r2SCAN+rVV10 with HSE06 band edges gives V_As in In3AsP2 (space group #9) (remark: further charges may be stable) a zero-phonon transition energy for hole capture by the q = -1 defect of 0.64 eV, a Franck–Condon relaxation energy on hole trapping by the -1 charge state of 0.26 eV, a mean phonon energy Eph for capture of a hole by the -1 charge state of 12 meV, a lower limit on the Huang–Rhys factor for hole capture by a center of charge -1 of 20.9, a classical barrier ΔEb for non-radiative hole capture in the -1 charge state of 0.14 eV and an emission peak energy for radiative hole capture in charge state -1 of 0.38 eV.